Computed values

At the ωB97M-V//ωB97X-D3(BJ) level, the gas-phase dissociative ionization e⁻ + (SiMe2OMe)2O → CH3OSi(CH3)2OSi(CH3)2OCH2⁺ (rearranged) + H + 2 e⁻ (parent molecule: 1,3-dimethoxytetramethyldisiloxane) (remark: not checked against measurements) shows a thermochemical threshold energy at 0 K of 9.73 eV.
At the r2SCAN-D4//ωB97X-D3(BJ) level, dissociative electron attachment to gas-phase TaCl3I yielding TaCl3⁻ + I (remark: not checked against measurements; a ground state's spin is unsure) shows a thermochemical threshold energy at 0 K of 1.71 eV.
At the ωB97M-V//ωB97X-D3(BJ) level, the reaction HfO(OH)(g) + e⁻ → HfO⁺(g) + OH⁻(g) + e⁻ (remark: not checked against measurements) shows a thermochemical threshold energy at 0 K of 10.88 eV.
At the PBE0-D3(BJ)//ωB97X-D3(BJ) level, the gas-phase ion-pair formation e⁻ + Ni(iPr-amd) → Ni⁻ + iPr-amd⁺ (rearranged) + e⁻ (iPr-amd: N,N'-diisopropylacetamidinato) (remark: not checked against measurements) shows a thermochemical threshold energy at 0 K of 7.69 eV.
At the B2GP-PLYP-D3(BJ)//ωB97X-D3(BJ) level, the gas-phase dissociative electron attachment e⁻ + TeMe(SMe) → Te(SMe) + CH3⁻ (remark: not checked against measurements) shows a thermochemical threshold energy at 0 K of 2.12 eV.
At the r2SCAN-D4//ωB97X-D3(BJ) level, the gas-phase dissociative ionization e⁻ + NHtBu → tBu + NH⁺ + 2 e⁻ (parent molecule: tert-butylaminyl radical) (remark: not checked against measurements; a ground state's spin is unsure) shows a thermochemical threshold energy at 0 K of 16.74 eV.
According to ωB97M-V//ωB97X-D3(BJ), the gas-phase ion-pair formation e⁻ + TiCpCl3 → TiCpCl2⁺ + Cl⁻ + e⁻ (remark: not checked against measurements) has a thermochemical threshold energy at 0 K of 7.70 eV.
At the r2SCAN-D4//ωB97X-D3(BJ) level, the gas-phase dissociative electron attachment e⁻ + Mo(NtBu)2H2 → Mo(NtBu)H2 + NtBu⁻ (remark: not checked against measurements; the double hybrid and the other functionals disagree) shows a thermochemical threshold energy at 0 K of 4.78 eV.
At the B2GP-PLYP-D3(BJ)//ωB97X-D3(BJ) level, the gas-phase electron-impact dissociative ionization MnO2Cl + e⁻ → MnOCl⁺ (rearranged) + O + 2e⁻ (remark: not checked against measurements; a ground state's spin is unsure; spin-contaminated) shows a thermochemical threshold energy at 0 K of 13.87 eV.
At the r2SCAN-D4//ωB97X-D3(BJ) level, the polar dissociation of an isolated MoO2I molecule to MoO2⁺ and I⁻ by electron impact (remark: not checked against measurements) shows a thermochemical threshold energy at 0 K of 8.91 eV.
At the r2SCAN-D4//ωB97X-D3(BJ) level, the gas-phase dissociative electron attachment e⁻ + MeNHNH2 → N2H3 + CH3⁻ (parent molecule: methylhydrazine) (remark: not checked against measurements) shows a thermochemical threshold energy at 0 K of 2.52 eV.
According to r2SCAN-D4//ωB97X-D3(BJ), dissociative ionization of gaseous Ni(CO)3(NH3) by electron impact to give Ni(CO)3 + NH3⁺ + 2 e⁻ (remark: not checked against measurements) has a thermochemical threshold energy at 0 K of 10.73 eV.
At the r2SCAN-D4//ωB97X-D3(BJ) level, the gas-phase dissociative electron attachment e⁻ + NbOF → NbO⁻ + F (remark: not checked against measurements) shows a thermochemical threshold energy at 0 K of 4.98 eV.
At the CCSD(T)//ωB97X-D3(BJ) level, the gas-phase dissociative ionization e⁻ + P2H4 → PH2PH⁺ + H + 2 e⁻ (parent molecule: diphosphane) (remark: not checked against measurements) shows a thermochemical threshold energy at 0 K of 11.19 eV.
According to CCSD(T)//ωB97X-D3(BJ), dissociative electron capture by gaseous NbOBr3 to give NbOBr2 + Br⁻ (remark: not checked against measurements; some of this molecule's thresholds have a large triples correction) has a thermochemical threshold energy at 0 K of 0.52 eV.
At the PBE0-D3(BJ)//ωB97X-D3(BJ) level, the gas-phase dissociative electron attachment e⁻ + TaCl4(NSi2H6) → TaCl3(NSi2H6)⁻ (rearranged) + Cl (remark: not checked against measurements) shows a thermochemical threshold energy at 0 K of 1.83 eV.
According to CCSD(T)//ωB97X-D3(BJ), dissociative attachment (e + MoH → Mo + H⁻, gas phase) (remark: not checked against measurements) has a thermochemical threshold energy at 0 K of 1.60 eV.
At the r2SCAN-D4//ωB97X-D3(BJ) level, the gas-phase dissociative electron attachment e⁻ + NiCl2(NCMe) → NiCl2⁻ + MeCN (NCMe: acetonitrile) (remark: not checked against measurements) shows a thermochemical threshold energy at 0 K of -1.70 eV.
According to r2SCAN-D4//ωB97X-D3(BJ), the gas-phase dissociative electron attachment e⁻ + Si(vinyl)F3 → Si(vinyl)F2 + F⁻ (remark: not checked against measurements) has a thermochemical threshold energy at 0 K of 3.55 eV.
At the ωB97M-V//ωB97X-D3(BJ) level, the gas-phase dissociative electron attachment e⁻ + Si(NMe2)3(OH) → Si(NMe2)2(OH)⁻ + NMe2 (remark: not checked against measurements) shows a thermochemical threshold energy at 0 K of 3.15 eV.
At the r2SCAN-D4//ωB97X-D3(BJ) level, the polar dissociation of an isolated InCl(NH3) molecule to In(NH3)⁺ and Cl⁻ by electron impact (remark: not checked against measurements) shows a thermochemical threshold energy at 0 K of 6.04 eV.
At the B2GP-PLYP-D3(BJ)//ωB97X-D3(BJ) level, the gas-phase reaction e + GaCl2(OSiH3) → GaCl(OSiH3) + Cl⁺ + 2e (remark: not checked against measurements) shows a thermochemical threshold energy at 0 K of 17.04 eV.
At the r2SCAN-D4//ωB97X-D3(BJ) level, dissociative electron ionisation of an isolated SnOF2 molecule into SnOF⁺, atomic fluorine and 2 outgoing electrons (remark: not checked against measurements; a ground state's spin is unsure) shows a thermochemical threshold energy at 0 K of 13.80 eV.
At the PBE0-D3(BJ)//ωB97X-D3(BJ) level, the gas-phase ion-pair formation e⁻ + FeCpH(CO) → FeCpH⁻ + CO⁺ + e⁻ (remark: not checked against measurements) shows a thermochemical threshold energy at 0 K of 14.24 eV.